DFT results

Formula & Symmetry & System & Method & Remark & Formation energy relative to that of Cl's most stable site (extreme Au-rich limit, where a native defect costs no energy) [eV] & Formation energy relative to that of Cl's most stable site (extreme Al-rich limit, where a native defect costs no energy) [eV] & Formation energy relative to that of Cl's most stable site (chemical potentials midway between their two extremes) [eV] \\
\hline
monoclinic AuAl & P2_1/m & Cl interstitial, having pushed one Au off its site, cell with β = 92° & PBEsol & not checked against measurements; a lower pair with a displaced host atom isn't counted; may depend on the cell's size & 1.05 & 2.00 & 1.52 \\